First-principles data

Q: What does DFT (PBEsol) give for orthorhombic HfNb2WN4 [Pmm2, #25] (+0.5% equibiaxial strain in (001))?
A: The calculated VBM–CBM gap is 0.00 eV.